Task: estimate the r²SCAN result for BaPtBiO6 (P312) (-1% uniaxial strain along [11-20]).
Answer: V/N 16.4 Å^3/atom

Task: estimate the PET-OMat-S (machine-learned potential) result for Sn2PbSi (I-42d).
Answer: Voigt–Reuss–Hill shear modulus 21.64 GPa, Young's modulus E in the Hill approximation 54.51 GPa, single-crystal elastic constant C11 58.49 GPa, single-crystal elastic constant C12 28.40 GPa, single-crystal elastic constant C13 27.49 GPa and single-crystal elastic constant C33 56.65 GPa

Task: estimate the HISS result for InSb (+1% [110] uniaxial strain).
Answer: calculated E_g 0.68 eV
In the lab, unstrained InSb (ZnS type, F-43m) shows a band gap of 0.17 eV (298 K).

Task: estimate the HSEsol result for TiOs2Sn (Fm-3m).
Answer: calculated E_g 0.59 eV

Task: estimate the BLYP result for MnSiO3 (R-3).
Answer: calculated E_g (direct) 2.221 eV

Q: What does LDA give for Tl2HfBr2I4 (C2/m)?
A: The V/N is 32.4 Å^3/atom.

Q: What does vdW-DF-cx give for MgLaZn (P-62m)?
A: The density of states within about 0.2 eV of the Fermi energy is 0.896 states/eV per atom.

Q: What does PET-OMat-S (machine-learned potential) give for Pb5SSe3Te (I4mm) (-1.5% uniaxial strain along [001])?
A: The frequency of the lowest Γ-point optical mode (negative values denote imaginary frequencies) is -54.38 cm-1.

Task: estimate the revM11 result for w-BN (biaxially strained by -1% in the (11-20) plane).
Answer: calculated E_g 11.89 eV
In experiments on unstrained BN (phase not stated), the band gap is 6.4 eV (300 K, indirect).

Task: estimate the r²SCAN result for KBiTe2 (R-3m).
Answer: V/N 37.2 Å^3/atom

Q: What does MACE-MPA-0 (machine-learned potential) give for ZrRuNiIn (F-43m)?
A: The V/N is 16.6 Å^3/atom.

Task: estimate the LDA result for Li2PbS3 (Imm2).
Answer: harmonic mean of the directional hole effective masses 0.415 m₀

Task: estimate the r²SCAN result for K2SrSnS4 (I-42m) (biaxially strained by -3% in the (001) plane).
Answer: frequency of the lowest Γ-point optical mode (negative values denote imaginary frequencies) 72.55 cm-1, one-third of the trace of the high-frequency dielectric tensor 4.381, directionally averaged long-wavelength refractive index 2.093 and Δn (n_e − n_o) 0.074

Q: What does MACE-MPA-0 (machine-learned potential) give for Hf4O (Pm-3m)?
A: The frequency of the lowest Γ-point optical mode (negative values denote imaginary frequencies) is 79.95 cm-1.

Task: estimate the r2SCAN+D3(BJ) result for CdMgSSe (P3m1).
Answer: formation energy per atom -1.17 eV per atom

Q: What does r²SCAN give for NbW3Mo6 (Amm2)?
A: The V/N is 15.9 Å^3/atom.